DFT results

- AgInY (space group P6₃/mmc): DFT-r2SCAN permittivity at 633 nm (ε1) -6.0, permittivity at 633 nm (ε2) 12
- LaCoNi2 (space group R3m): DFT-r2SCAN quadrupole coupling size (Co) 84.5 MHz, highest NQR line (Co) 18.1 MHz
- Cs2CdSnSe4 (space group I-42m): r²SCAN+rVV10 volume 32.8 Å³ per atom
- AlBa₂Ge₄Mg₃ (space group P4̄m2): DFT-r2SCAN (remark: metallic, and in good metals electrons carry most of the heat) bulk over shear modulus 1.60, longitudinal sound speed 4.48 km/s, transverse sound speed 2.62 km/s, mean sound speed 2.90 km/s, Debye temperature 299 K, minimum lattice thermal conductivity 0.65 W/(m K)
- YTiF6 (space group Immm): r²SCAN+U electron mass (along b) 2.9 m_e, electron mass (along a) 3.0 m_e, electron mass (along c) 11 m_e
- BiCoLa₃ (space group Pm3̄m): r²SCAN+rVV10 electrons per atom (filled shells, Bi 6s) 1.7, band centre from the Fermi level (filled shells, Bi 6s) -10.95 eV, electrons per atom (filled shells, Bi 6p) 3.7, band centre from the Fermi level (filled shells, Bi 6p) -2.57 eV
- LaCu4Al6 (space group P-6m2): DFT-r2SCAN electrons per atom (filled shells, Al 3p) 2.3, band centre from the Fermi level (filled shells, Al 3p) -3.97 eV
- F₄FeMg (space group P1̄): r²SCAN+U log moment slope with log volume 0.03, hydrostatic bulk modulus 57.3 GPa
- Li₆O₇Ti₂ (space group P1̄): DFT-r2SCAN mean Bader basin volume (Li) 3.0 Å³, mean Bader basin volume (Ti) 6.8 Å³, mean Bader basin volume (O) 15.0 Å³
- huntite-type B₄O₁₂Sc₃Y: DFT-r2SCAN bulk over shear modulus 3.07, longitudinal sound speed 8.20 km/s, transverse sound speed 3.91 km/s, mean sound speed 4.40 km/s, Debye temperature 593 K, minimum lattice thermal conductivity 1.8 W/(m K)
- In₃Sn (space group P4/mmm): DFT-r2SCAN formation energy 0.06 eV per atom
- CaNa₂NpO₄ (space group P2/m): DFT-r2SCAN volume 14.1 Å³ per atom
- Ce₂CsSe₆ (space group Immm): r²SCAN+rVV10 nearest neighbours (Se–Se) 2.36 Å, nearest neighbours (Ce–Se) 2.93 Å, nearest neighbours (Cs–Se) 3.67 Å
- ordered Na₀.₂Li₀.₈Cl (space group C2/m): DFT-r2SCAN formation energy -2.06 eV per atom
- F₃Fe₂O (space group Cm): r²SCAN+U nearest neighbours (Fe–O) 1.84 Å, nearest neighbours (Fe–F) 1.96 Å
- BaF₄MoO (space group Pbcm): r²SCAN+U mean Bader basin volume (Ba) 23.9 Å³, mean Bader basin volume (Mo) 10.5 Å³, mean Bader basin volume (O) 13.6 Å³, mean Bader basin volume (F) 14.1 Å³
- Zn(BF₄)₂ (zinc fluoroborate) (space group C2/m): r²SCAN+rVV10 bulk over shear modulus 1.96, longitudinal sound speed 3.33 km/s, transverse sound speed 1.83 km/s, mean sound speed 2.04 km/s, Debye temperature 271 K, minimum lattice thermal conductivity 0.77 W/(m K)
- WPd5Ag2 (space group I4/mmm): DFT-r2SCAN states at the Fermi level 0.77 per eV per atom
- SrRh3Si2 (space group Imma): DFT-r2SCAN states at the Fermi level 0.34 per eV per atom
- BaPoTeO6 (space group P312): DFT-r2SCAN mean electron effective mass 1.50 electron masses
- CuF₄Fr (space group P4/mbm): DFT-r2SCAN mean electron effective mass 2.30 electron masses
- FO₁₂Se₄Y₃ (space group P6₃): DFT-r2SCAN nearest neighbours (Se–O) 1.67 Å, nearest neighbours (Y–O) 2.23 Å, nearest neighbours (Y–F) 2.30 Å
- Ag₂La₂Zn₁₅ (space group R3̄m): DFT-r2SCAN plasma frequency 3.79 eV, rms Fermi velocity 4.95 ×10⁵ m/s, resistivity times mean free path 18.5 ×10⁻¹⁶ Ω m², lowest plasma frequency 3.53 eV, highest plasma frequency 4.27 eV, resistivity times mean free path along best axis 15.0 ×10⁻¹⁶ Ω m²
- Tl3AgMn2Cl8 (space group P-3m1): r²SCAN+U+rVV10 sizes of spin moments (with spin-orbit coupling, Mn) 4.26 μB